* YCu₃Ge (space group P4mm): r²SCAN+SOC formation energy -0.35 eV/atom
* CsZnTlCl₄ (space group I4mm): WC mean electron effective mass 0.73 m_e